DFT results

crystal & symmetry & theory & result \\
\hline
LaRuSiN & P4/nmm, No. 129 & r2SCAN meta-GGA & free-carrier plasma energy without interband screening 2.48 eV; smallest principal Drude plasma energy ħω_p 2.40 eV; lowest plasmon energy 14.75 eV; absorptance averaged over the solar spectrum in the opaque limit 56 %; visible light transmittance of a 10 nm film 38 %; width of the hyperbolic frequency range 0.00 eV \\
YPdZnGe$_{2}$ & I-4m2, No. 119 & r2SCAN meta-GGA & free-carrier plasma energy without interband screening 4.33 eV; smallest principal Drude plasma energy ħω_p 3.88 eV; lowest plasmon energy 15.44 eV; interband transition threshold 0.48 eV; −ε′/ε″ (633 nm) 0.01; absorptance averaged over the solar spectrum in the opaque limit 45 % \\
Mg$_{2}$NiAuN & P4/mmm, No. 123 & r2SCAN meta-GGA & free-carrier plasma energy without interband screening 3.03 eV; smallest principal Drude plasma energy ħω_p 2.73 eV; lowest plasmon energy 3.82 eV; transparency window width above the plasmon energy 0.00 eV; −ε′/ε″ (633 nm) 0.12; absorptance averaged over the solar spectrum in the opaque limit 40 % \\
NiCu & P-3m1 & r2SCAN meta-GGA & free-carrier plasma energy without interband screening 5.65 eV; smallest principal Drude plasma energy ħω_p 5.09 eV; −ε′/ε″ (633 nm) 0.56; absorptance averaged over the solar spectrum in the opaque limit 28 %; visible light transmittance of a 10 nm film 23 %; width of the hyperbolic frequency range 0.00 eV \\
CaCoSi$_{2}$ & P2$_{1}$/m, No. 11 & r2SCAN meta-GGA & free-carrier plasma energy without interband screening 3.15 eV; smallest principal Drude plasma energy ħω_p 2.29 eV; lowest plasmon energy 16.47 eV; absorptance averaged over the solar spectrum in the opaque limit 52 %; visible light transmittance of a 10 nm film 30 %; width of the hyperbolic frequency range 0.00 eV \\
Y$_{3}$MgAgAu$_{2}$Ga$_{2}$ & Amm2, No. 38 & r2SCAN meta-GGA & free-carrier plasma energy without interband screening 3.81 eV; smallest principal Drude plasma energy ħω_p 2.61 eV; lowest plasmon energy 12.95 eV; −ε′/ε″ (633 nm) 0.23; absorptance averaged over the solar spectrum in the opaque limit 40 %; visible light transmittance of a 10 nm film 25 % \\
Au$_{2}$GeP$_{2}$ & C2/m, No. 12 & r2SCAN meta-GGA & free-carrier plasma energy without interband screening 3.04 eV; smallest principal Drude plasma energy ħω_p 2.58 eV; lowest plasmon energy 13.58 eV; absorptance averaged over the solar spectrum in the opaque limit 54 %; visible light transmittance of a 10 nm film 30 %; width of the hyperbolic frequency range 0.00 eV \\
TaMoTe$_{4}$ & Pmn2$_{1}$, No. 31 & r2SCAN+rVV10 & free-carrier plasma energy without interband screening 2.27 eV; smallest principal Drude plasma energy ħω_p 1.29 eV; lowest plasmon energy 18.92 eV; absorptance averaged over the solar spectrum in the opaque limit 58 %; visible light transmittance of a 10 nm film 39 %; width of the hyperbolic frequency range 0.00 eV \\
Nb$_{12}$IrIn$_{3}$ & Pmmm, No. 47 & r2SCAN meta-GGA & free-carrier plasma energy without interband screening 2.70 eV; smallest principal Drude plasma energy ħω_p 2.25 eV; lowest plasmon energy 19.47 eV; −ε′/ε″ (633 nm) 0.19; absorptance averaged over the solar spectrum in the opaque limit 35 %; visible light transmittance of a 10 nm film 16 % \\
Mg$_{6}$Pd$_{2}$Au & P-3m1, No. 164 & r2SCAN meta-GGA & free-carrier plasma energy without interband screening 6.87 eV; smallest principal Drude plasma energy ħω_p 6.18 eV; lowest plasmon energy 11.88 eV; −ε′/ε″ (633 nm) 1.3; absorptance averaged over the solar spectrum in the opaque limit 23 %; visible light transmittance of a 10 nm film 31 % \\
Ba2CaAu4Ge3 & P-4m2 & r2SCAN meta-GGA & free-carrier plasma energy without interband screening 3.27 eV; smallest principal Drude plasma energy ħω_p 2.76 eV; lowest plasmon energy 11.77 eV; absorptance averaged over the solar spectrum in the opaque limit 46 %; visible light transmittance of a 10 nm film 24 %; width of the hyperbolic frequency range 0.00 eV \\
NiSn & P6/mmm, No. 191 & r2SCAN meta-GGA & free-carrier plasma energy without interband screening 4.73 eV; smallest principal Drude plasma energy ħω_p 3.82 eV; lowest plasmon energy 15.56 eV; −ε′/ε″ (633 nm) 0.26; absorptance averaged over the solar spectrum in the opaque limit 41 %; visible light transmittance of a 10 nm film 36 % \\
NiCuSn$_{2}$ & P-3m1, No. 164 & r2SCAN meta-GGA & free-carrier plasma energy without interband screening 7.07 eV; smallest principal Drude plasma energy ħω_p 5.89 eV; lowest plasmon energy 14.82 eV; −ε′/ε″ (633 nm) 0.24; absorptance averaged over the solar spectrum in the opaque limit 31 %; visible light transmittance of a 10 nm film 19 % \\
Y3AuGe3 & C2/m & r2SCAN meta-GGA & free-carrier plasma energy without interband screening 2.01 eV; smallest principal Drude plasma energy ħω_p 1.75 eV; lowest plasmon energy 14.74 eV; absorptance averaged over the solar spectrum in the opaque limit 49 %; visible light transmittance of a 10 nm film 25 %; width of the hyperbolic frequency range 0.00 eV \\
Mg$_{4}$PdAl & I422, No. 97 & r2SCAN meta-GGA & free-carrier plasma energy without interband screening 5.85 eV; smallest principal Drude plasma energy ħω_p 5.61 eV; lowest plasmon energy 11.90 eV; −ε′/ε″ (633 nm) 1.2; absorptance averaged over the solar spectrum in the opaque limit 22 %; visible light transmittance of a 10 nm film 26 % \\
CaNi$_{4}$Ir & Cmmm, No. 65 & r2SCAN meta-GGA & free-carrier plasma energy without interband screening 3.91 eV; smallest principal Drude plasma energy ħω_p 3.32 eV; lowest plasmon energy 8.89 eV; −ε′/ε″ (633 nm) 0.29; absorptance averaged over the solar spectrum in the opaque limit 34 %; visible light transmittance of a 10 nm film 19 % \\
La$_{2}$Sc$_{2}$Ga$_{2}$O & I4/mmm, No. 139 & r2SCAN meta-GGA & free-carrier plasma energy without interband screening 1.59 eV; smallest principal Drude plasma energy ħω_p 1.53 eV; lowest plasmon energy 12.63 eV; absorptance averaged over the solar spectrum in the opaque limit 49 %; visible light transmittance of a 10 nm film 32 %; width of the hyperbolic frequency range 0.00 eV \\
La2Pd4Pt2P & I4/mmm & r2SCAN meta-GGA & free-carrier plasma energy without interband screening 4.13 eV; smallest principal Drude plasma energy ħω_p 2.81 eV; lowest plasmon energy 10.96 eV; absorptance averaged over the solar spectrum in the opaque limit 47 %; visible light transmittance of a 10 nm film 35 %; width of the hyperbolic frequency range 0.00 eV \\
ScIrCuSn & F-43m, No. 216 & r2SCAN meta-GGA & free-carrier plasma energy without interband screening 4.84 eV; lowest plasmon energy 1.20 eV; transparency window width above the plasmon energy 0.00 eV; absorptance averaged over the solar spectrum in the opaque limit 48 %; visible light transmittance of a 10 nm film 31 %; average interband ε₂ between 800 and 2500 nm 12 \\
Ti$_{2}$Bi & I4/mmm, No. 139 & r2SCAN meta-GGA & free-carrier plasma energy without interband screening 2.78 eV; smallest principal Drude plasma energy ħω_p 2.54 eV; lowest plasmon energy 17.38 eV; absorptance averaged over the solar spectrum in the opaque limit 45 %; visible light transmittance of a 10 nm film 17 %; width of the hyperbolic frequency range 0.00 eV \\
Sr$_{2}$CoFeO$_{6}$ & I4/mmm, No. 139 & r2SCAN+U & free-carrier plasma energy without interband screening 2.22 eV; smallest principal Drude plasma energy ħω_p 2.04 eV; lowest plasmon energy 4.04 eV; transparency window width above the plasmon energy 0.00 eV; absorptance averaged over the solar spectrum in the opaque limit 60 %; visible light transmittance of a 10 nm film 44 % \\
Rh$_{4}$PtGa$_{5}$ & P4/mmm, No. 123 & r2SCAN meta-GGA & free-carrier plasma energy without interband screening 4.81 eV; smallest principal Drude plasma energy ħω_p 4.58 eV; lowest plasmon energy 19.00 eV; absorptance averaged over the solar spectrum in the opaque limit 43 %; visible light transmittance of a 10 nm film 33 %; width of the hyperbolic frequency range 0.00 eV \\
YZr$_{2}$NiCu$_{2}$Al$_{3}$ & Amm2, No. 38 & r2SCAN meta-GGA & free-carrier plasma energy without interband screening 2.91 eV; smallest principal Drude plasma energy ħω_p 2.59 eV; lowest plasmon energy 15.16 eV; absorptance averaged over the solar spectrum in the opaque limit 44 %; visible light transmittance of a 10 nm film 24 %; width of the hyperbolic frequency range 0.00 eV \\
ScIr$_{3}$B$_{3}$ & P6$_{3}$/m, No. 176 & r2SCAN meta-GGA & free-carrier plasma energy without interband screening 4.07 eV; smallest principal Drude plasma energy ħω_p 2.08 eV; absorptance averaged over the solar spectrum in the opaque limit 44 %; visible light transmittance of a 10 nm film 24 %; width of the hyperbolic frequency range 0.00 eV; average interband ε₂ between 800 and 2500 nm 34 \\
ZrMnCoP$_{2}$ & I-4m2, No. 119 & r2SCAN meta-GGA & free-carrier plasma energy without interband screening 3.80 eV; smallest principal Drude plasma energy ħω_p 3.44 eV; lowest plasmon energy 21.50 eV; absorptance averaged over the solar spectrum in the opaque limit 47 %; visible light transmittance of a 10 nm film 29 %; width of the hyperbolic frequency range 0.00 eV \\
ZrNb$_{2}$Si$_{2}$ & P4/mbm, No. 127 & r2SCAN meta-GGA & free-carrier plasma energy without interband screening 2.75 eV; smallest principal Drude plasma energy ħω_p 2.51 eV; lowest plasmon energy 19.28 eV; absorptance averaged over the solar spectrum in the opaque limit 44 %; visible light transmittance of a 10 nm film 22 %; width of the hyperbolic frequency range 0.00 eV \\
SrLa$_{3}$Ni & Pm-3m, No. 221 & r2SCAN meta-GGA & free-carrier plasma energy without interband screening 3.24 eV; lowest plasmon energy 9.48 eV; −ε′/ε″ (633 nm) 0.38; absorptance averaged over the solar spectrum in the opaque limit 40 %; visible light transmittance of a 10 nm film 32 %; average interband ε₂ between 800 and 2500 nm 33 \\
TiGa3 & I4/mmm & r2SCAN meta-GGA & free-carrier plasma energy without interband screening 4.30 eV; smallest principal Drude plasma energy ħω_p 3.13 eV; lowest plasmon energy 15.25 eV; absorptance averaged over the solar spectrum in the opaque limit 43 %; visible light transmittance of a 10 nm film 13 %; width of the hyperbolic frequency range 0.00 eV \\
LaPd$_{3}$Al$_{2}$ & P6/mmm, No. 191 & r2SCAN meta-GGA & free-carrier plasma energy without interband screening 5.14 eV; smallest principal Drude plasma energy ħω_p 3.64 eV; lowest plasmon energy 12.03 eV; −ε′/ε″ (633 nm) 0.42; absorptance averaged over the solar spectrum in the opaque limit 39 %; visible light transmittance of a 10 nm film 38 % \\
YPd$_{3}$Al$_{2}$ & P6/mmm, No. 191 & r2SCAN meta-GGA & free-carrier plasma energy without interband screening 5.62 eV; smallest principal Drude plasma energy ħω_p 3.99 eV; lowest plasmon energy 3.19 eV; transparency window width above the plasmon energy 0.00 eV; −ε′/ε″ (633 nm) 0.57; absorptance averaged over the solar spectrum in the opaque limit 37 % \\
Ca$_{3}$Ga$_{2}$Ge$_{2}$ & Immm, No. 71 & r2SCAN meta-GGA & free-carrier plasma energy without interband screening 2.73 eV; smallest principal Drude plasma energy ħω_p 1.25 eV; lowest plasmon energy 0.74 eV; interband transition threshold 0.70 eV; transparency window width above the plasmon energy 0.00 eV; absorptance averaged over the solar spectrum in the opaque limit 57 % \\
Sn$_{3}$SbTe$_{4}$ & I4/mmm, No. 139 & r2SCAN+rVV10 & free-carrier plasma energy without interband screening 4.06 eV; smallest principal Drude plasma energy ħω_p 3.35 eV; lowest plasmon energy 5.49 eV; −ε′/ε″ (633 nm) 0.83; absorptance averaged over the solar spectrum in the opaque limit 27 %; visible light transmittance of a 10 nm film 14 % \\